DFT results

HSE run on hydrogen interstitial (H_i) in the vicinity of the bixbyite In2O3(001)–amorphous Al2O3 interface, 0.9 Å into the bixbyite In2O3 from interface 1, bonded to 1 O at charge +1, bonded to 1 Al + 1 In at charge -1 (remark: one site in one model; one charge is only metastable; includes a wider rearrangement of the stack; its depth differs with its charge; this method missed its lab check) finished: (+1/0) charge-transition level measured from the valence-band top of bixbyite In2O3 = 6.31 eV, transition level below conduction band of bixbyite In2O3 (+1/0) = -3.70 eV, thermodynamic transition level ε(+1/0) relative to the valence band maximum of amorphous Al2O3 = 6.47 eV, E_C − E_t (+1/0, a-Al2O3) = -1.03 eV, (+1/-1) charge-transition level measured from the valence-band top of bixbyite In2O3 = 4.09 eV, transition level below conduction band of bixbyite In2O3 (+1/-1) = -1.48 eV